Computed values

Compound & Symmetry & Case & Theory & Density of states within about 0.4 eV of the Fermi level [states/eV per atom] \\
\hline
Hf$_3$Co$_2$Ru$_2$Si$_5$ & No. 25 & at the lattice parameters of Hf$_3$Co$_2$Ni$_2$Si$_5$ & BEEF-vdW & 0.471 \\
SrPtIn & No. 62 & - & r2SCAN+rVV10 & 0.489 \\